Simulation summary

La5GeSe4 (I4/m)
functional: DFT (LDA)
average DOS within approximately ±0.4 eV of the Fermi level: 0.446 states/eV per atom

TaMo₃S₄Te₄ (Pm), bismuth at the tellurium position (Bi(Te)) (site 3 of 4), 1-in-8 replacement
functional: rev-vdW-DF2
remark: doubtful: it includes the strain energy of another functional's geometry
substitution energy: 1.07 eV

stannite Cu₂ZnSiTe₄ (I-42m), selenium at the zinc position (Se(Zn)), 1-in-4 replacement
functional: PET-OMat-S (machine-learned potential)
substitution energy: 1.92 eV

TaMo₂Si₆ (C222), neutral tantalum vacancy (V(Ta)), vs. pure elements, 36 atoms/cell
functional: r²SCAN+SOC
remark: doubtful: it includes the strain energy of another functional's geometry
E_form: 3.25 eV

YCoGe₂ (Cmcm)
functional: DFT (PBEsol)
unit-cell parameter a: 4.092 Å
lattice parameter b: 16.39 Å
unit-cell parameter c: 4.096 Å
theoretical density: 7.089 g cm⁻³
average nearest-neighbour interatomic distance: 2.466 Å
shortest interatomic distance d_min: 2.228 Å

PtZnIn (F-43m), (110) surface plane, t_film = 8.7 Å
functional: TM
work function φ: 4.32 eV

Ta8V (I4/mmm), (100) surface, 9.7 Å film
functional: r²SCAN+SOC
remark: doubtful: it includes the strain energy of another functional's geometry
surface energy per unit area: 2.59 J/m^2

SrPdPO5 (C2/c), neutral O vacancy (site 3 of 3), 32-atom cell
functional: DFT (r2SCAN)
mean outward NN displacement Δr around the defect: -0.009 Å
maximum atomic displacement in the host lattice: 0.824 Å

SnGe₃ (C2), neutral germanium vacancy (V(Ge)) (site 5 of 5), supercell size: 36 atoms, chemical potential limit: Sn-rich
functional: hybrid DFT (HSE06)
remark: doubtful: it includes the strain energy of another functional's geometry
E_form: 2.56 eV

IrPd2Sn4, (10-11) film, about 11 Å thick (on the ordered crystal's own axes), with Ge for the outermost Sn
functional: v2-sregTM
average DOS within approximately ±0.2 eV of the Fermi level: 0.400 states/eV per atom

Ca₂Rh₃Al (R-3m), neutral rhodium on the aluminum site (Rh(Al)), 24-atom supercell
functional: hybrid DFT (HSE06)
average DOS within approximately ±0.4 eV of the Fermi level: 0.425 states/eV per atom

LaAg₅F₈ (I-4m2)
functional: DFT (PBEsol)
bulk modulus K: 73 GPa